AlTiN2 in P4/mmm, neutral N vacancy by r2SCAN meta-GGA → total magnetic moment change ΔM upon vacancy formation 0.00 μB
LiPdSi in P63/mmc, (0001) surface by r2SCAN meta-GGA → surface energy per unit area 0.73 J/m^2
Pb3SnTe4 in R-3m by r²SCAN+rVV10 → volume 33.6 Å3/atom
Tl2Ag2GeTe4 (112) surface in Ibam by r²SCAN+rVV10 → surface energy per unit area 0.35 J/m^2
CuGa5Te8 in C2 by HSE06 hybrid DFT → calculated minimum direct band gap 0.83 eV
V54O in P-4m2, spin polarisation off by r2SCAN meta-GGA → formation enthalpy -0.06 eV/atom
Mg7In8SnSe16S4 in P3m1, start: HSE06, carriers: holes by G₀W₀@HSE06 → mh* (G0W0, lightest direction) 0.57 m₀, G0W0 hole effective mass along the heaviest direction 42.48 m₀, assured m*_DOS,h (G₀W₀) 1.31 m₀, G₀W₀ valence-band complexity factor 1.9, assured G₀W₀ valence-band complexity factor 1.9
RuAl4 in P-421c, (101) surface, slab: large by the study of adsorption in BEEF-vdW (on RPBE's structures) → BEEF-vdW ensemble uncertainty in the O adsorption energy 0.45 eV
BaBS3 in P21/c by r²SCAN+rVV10 → volume 25.1 Å3/atom
SbO(PO4) in C2/c by DD-r²SCANH with spin-orbit coupling → calculated bandgap energy 6.93 eV
BaGaAlSe4 in P4/nbm by r²SCAN+rVV10 → bulk elastic modulus 33 GPa
Li3Mg5GeSb3 in R3m by HSE06 hybrid DFT → calculated bandgap energy 1.17 eV